Simulation summary

AcBrCl2 in Pm / r2SCAN+rVV10 shifted to the HSE06 gap / 589 nm refractive index along an indicatrix axis inclined at 24° to a: 1.90 / principal refractive index at 589 nm (axis inclined 53° to c): 1.91 / index of refraction along b at a wavelength of 589 nm: 1.94
Ti3Sn in Pmmn / r2SCAN meta-GGA / intraband plasma frequency: 1.89 eV / vF,rms: 2.20 ×10⁵ m/s / ρλ: 32.4 ×10⁻¹⁶ Ω m² / plasma frequency along the direction where it is lowest: 1.48 eV / maximum plasma frequency: 2.11 eV / product of resistivity and electron mean free path along the most favourable axis: 23.9 ×10⁻¹⁶ Ω m²
K5AgCl6 in C2/m / r2SCAN+rVV10 / ⟨q_Bader⟩(K): 0.84 e / ⟨q_Bader⟩(Ag): 0.62 e / ⟨q_Bader⟩(Cl): -0.81 e
MgTiRh2 in Fm-3m / r2SCAN meta-GGA / Fermi-level DOS projected onto Ti 3d orbitals (per eV per Ti atom): 0.22 / Fermi-level DOS projected onto Rh 4d orbitals (per eV per Rh atom): 0.091
BaInSi in P63/mmc / r2SCAN meta-GGA / Ba 5p orbital occupancy per atom: 6.0 / normalized first moment of the occupied Ba 5p projected density of states about EF: -13.87 eV / In 5s orbital occupancy per atom: 1.2 / normalized first moment of the occupied In 5s projected density of states about EF: -6.19 eV / In 5p orbital occupancy per atom: 2.5 / normalized first moment of the occupied In 5p projected density of states about EF: -2.88 eV
CrI2Cl in C2/m / r2SCAN+U+rVV10 / mh* at 3° from [101]: 0.72 m₀ / mh* along b: 0.98 m₀ / mh* at 4° from [10−1]: 6.7 m₀
ScHfRuIr in F-43m / r2SCAN meta-GGA / intraband plasma frequency: 2.80 eV / vF,rms: 4.88 ×10⁵ m/s / ρλ: 34.2 ×10⁻¹⁶ Ω m²
Tm4Ni2InGe4 in C2/m / r2SCAN meta-GGA / electric field gradient (EFG) Vzz at nickel nuclei: -2.53 ×10²¹ V/m² / asymmetry parameter η of the Ni EFG tensor: 0.55 / abs(CQ) for Ni: 9.91 MHz / highest NQR transition frequency for Ni: 5.19 MHz / electric field gradient (EFG) Vzz at indium nuclei: -7.21 ×10²¹ V/m² / asymmetry parameter η of the In EFG tensor: 0.40
ZrCoSiH in P4/nmm / r2SCAN meta-GGA / volume: 11 A^3/atom
RhPd3Pt4 in I4/mmm / r2SCAN meta-GGA / mean imaginary dielectric constant ε₂ due to interband transitions at wavelengths of 800 to 2500 nm: 64
LaNiB3O7 in Cmme / r2SCAN+U / B/G: 1.69 / longitudinal speed of sound: 8.47 km/s / shear wave velocity: 4.87 km/s / average acoustic velocity: 5.41 km/s / Debye temp.: 771 K / theoretical minimum κL: 2.3 W/m-K
Sc2Co3Ir in P63/mmc / r2SCAN meta-GGA / maximum spin moment within an atomic sphere: 1.61 Bohr magnetons
Y8GaGe3Te4 in R-3m / r2SCAN+rVV10 / magnetisation μ0M: 0.010 T / spin polarisation P(EF): -19 %
LaRu2P in Cmcm / r2SCAN meta-GGA / elastic constant C11: 207 GPa / elastic constant C12: 107 GPa / elastic constant C13: 79.7 GPa / elastic constant C22: 216 GPa / elastic constant C23: 136 GPa / elastic constant C33: 237 GPa
Eu3Si2As4 in P21/c / r2SCAN+rVV10 / mean atoms-in-molecules (AIM) basin volume for Eu: 20.7 Å^3 / mean atoms-in-molecules (AIM) basin volume for Si: 15.1 Å^3 / mean atoms-in-molecules (AIM) basin volume for As: 32.2 Å^3
Ti5WMn6 in Cmmm / r2SCAN meta-GGA / elastic constant C11: 233 GPa / elastic constant C12: 147 GPa / elastic constant C13: 92.1 GPa / elastic constant C22: 229 GPa / elastic constant C23: 93.6 GPa / elastic constant C33: 289 GPa